Simulation summary

According to r2SCAN+rVV10, the reaction Si-N + H2 → Si-H + H-N of one molecule with one Si-N bond in amorphous Hf2Si2O5N2 (at one 1.71 Å bond picked for a low transition state, with the attacked Si bonded to 2 O and 2 N, and the leaving N to 1 Si and 3 Hf at angles of 84°, 123° and 134° to the bond) (remark: this method missed its lab check on reaction energies; a learned potential made the glass; other bonds change too; the search is unsure in glasses with a metal; the attacked bond doesn't fully break) has a ΔGr (T = 25 °C, pi = 1 bar for every gas) of 1.64 eV, a ΔGr (T = 400 °C, pi = 1 bar for every gas) of 2.15 eV and a ΔGr (T = 900 °C, pi = 1 bar for every gas) of 2.85 eV. According to r2SCAN+rVV10 on rev-vdW-DF2 geometries, an ordered monolayer of the phosphonic acid C12H27O3P (R-PO(OH)2 → RPO3H* + H*, R = dodecyl, H* on a surface anion) on adsorbate-free β-phase Ga2O3(010) (coverage 2.91 molecules nm⁻², 2 per surface cell) (remark: not checked against measurements; the uncoated surface has a lower, rebuilt form; protons moved, so the layer isn't quite the equation's product; includes a rearrangement of the surface) has a SAM formation energy per molecule vs the unfunctionalized surface and gas-phase precursor (negative if exothermic) of -5.10 eV. At the level of a mean-field microkinetic model on RPBE//rev-vdW-DF2 (worse than guessing on published processes), thermal ALD of CuAl on Al/Cu-terminated η2-CuAl(001) (axes b < c < a) from Cu(hfac)(cod), then Al(N(CH3)2)3, then H2 (doses: 10 Pa for 2 s then 100 Pa for 10 s then 100 Pa for 10 s, with 5 s purges, cod: 1,5-cyclooctadiene, hfac: hexafluoroacetylacetonate) (remark: this model missed its lab check; the precursor already loosens a ligand as it lands; the model has no sink for the precursor's carbon, so any that stays limits growth; saturation is unsure, as dense layers rebuild the surface; no growth of CuAl, with solid Al2O3 favoured; that may be false, as this functional puts deposition too far uphill; the co-reactant alone keeps depositing its own metal) shows a net Al growth per cycle at 100 °C of -0.013 atoms/nm² and a net Cu growth per cycle at 100 °C of 0.00 atoms/nm². According to HSE06, the complex formed by Al incorporated on the Y sublattice and a missing O atom (Al_Y–v_O) in cubic Y2O3 (Ia-3) (ground-state structure at each charge state q) (remark: not checked against measurements) has a relaxation volume at charge +1, Fermi level at the top of the valence band of -14.0 Å³ and a trace of the relaxation volume tensor for q = +1, EF at the CBM of -9.4 Å³. According to rev-vdW-DF2, the surface step AlH2(N(CH3)2)* → AlH(N(CH3)2)* + H* on the Al-terminated Ni2Al3(10-11) surface (remark: this method puts whole depositions too far uphill) has a reaction energy for separately adsorbed reactants and products of 0.10 eV. According to ωB97M-V/SMD//B3LYP-D4, the Si-Ge hydrolysis step in acidic wet etching of SiGe (modeled by the SiH(GeH3)(OH)-GeH3 cluster) with aqueous H3O⁺ (with 3 extra water molecules treated explicitly, 1 mol L⁻¹ etchant, direct pathway involving no adduct) (remark: this method missed its lab check; probably too high, as the hydronium must stay beside the bond; ωB97M-V's barriers for Ge and SiGe are far above those from measured etch rates) has a gas-phase electronic contribution to ΔG‡ at 25 °C of 257.5 kJ/mol, a continuum solvation component of the Gibbs free energy barrier at 25 °C of -193.8 kJ/mol, a zero-point component ΔE_ZPE of the Gibbs activation energy at 25 °C of 10.1 kJ/mol, a finite-temperature enthalpy correction to the Gibbs free energy barrier (without ZPVE) at 25 °C of -6.8 kJ/mol and an entropy term (-TΔS) of the free energy barrier at 25 °C of 66.9 kJ/mol. According to r2SCAN, the complex formed by Mg incorporated on the Hf sublattice and S incorporated on the O sublattice (Mg_Hf–S_O) in monoclinic HfO2 (ground-state structure at each charge state q) (remark: its two charges lie on unlike sites or axes; not checked against measurements) has a (0/-2) level relative to the valence band maximum of 1.77 eV, a rate of change with pressure of ET − EV for the (0/-2) level of -5 meV/GPa and a pressure coefficient of EC − ε(0/-2) of 10 meV/GPa. According to r2SCAN, Ga dissolved interstitially in a-SiCN:H with 21% H (q = 0 e, averaged over the simulation cells) (remark: the glass is a bond-switching model; charge or spin leaves the guest in some cells) has a Bader charge on the gallium (Ga) atom at the migration transition state of 0.50 e and a saddle-point strain energy of the amorphous network during migration of -0.59 eV.